1. GaN, complex of a substitutional Li impurity at the Ga site and a N vacancy (LiGa–VN), charge 0, spin 1/2, about Cs symmetry, nucleus: Ga with 4 N at 1.93 to 1.98 Å, 3.09 Å from the atom with the most spin, mean of 2 alike: PBEsol on HSE06 geometries (remark: this charge is never the stable one; rough, as it's sensitive to the k-mesh; the isotropic part lacks core polarization) ⁶⁹Ga isotropic hyperfine coupling 36.3 MHz, ⁶⁹Ga anisotropic hyperfine parameter b (A∥ = a + 2b) 2.22 MHz
2. β-Ga2O3 [C2/m], substitutional W impurity at the Ga site (WGa), charge +1, spin 1, on the Ga site with 6 O at a mean 2.00 Å, about C1 symmetry, nucleus: Ga with 4 O at 1.82 to 1.87 Å, 3.36 Å from the atom with the most spin: r²SCAN on HSE06 geometries (remark: the isotropic part lacks core polarization; in a test radical the isotropic part was over 25% off the all-electron value) ⁶⁹Ga isotropic hyperfine coupling 46.7 MHz, ⁶⁹Ga anisotropic hyperfine parameter b (A∥ = a + 2b) 1.68 MHz
3. GaAs, complex of antisite Ga on the As sublattice and an As vacancy (GaAs–VAs), charge 0, spin 1/2, about C1 symmetry, nucleus: Ga with 3 As at 2.50 to 2.63 Å and 1 Ga at 2.80 Å, 5.2 Å from the atom with the most spin: DD-PBE0 on HSE06 geometries (remark: the isotropic part lacks core polarization) ⁶⁹Ga isotropic hyperfine coupling -41.4 MHz, ⁶⁹Ga anisotropic hyperfine parameter b (A∥ = a + 2b) -0.90 MHz